## cubic MnSe₂ (manganese diselenide) (Pa3̄), (001)-oriented surface, 11.6-Å-thick slab
DFT (LDA) results
remark: not the ground state
N(E) within ~0.2 eV of E_F: 0.806 states/eV per atom
spin polarisation in the vicinity of the Fermi level: -78.26 %
maximum site-projected spin moment: 3.218 μ_B

## monoclinic NbWS₂Se₂ (Pm), two-dimensional crystal, 1 monolayer
PBE+D3(BJ) results
N(E) within ~0.2 eV of E_F: 0.433 states/eV per atom